Computed values

Formula; Space group; Case; Functional; Surface energy [J/m²]
Sc2ZrPd; P4/mmm; (110) surface, thickness t = 4.6 Å; PBEsol; 1.32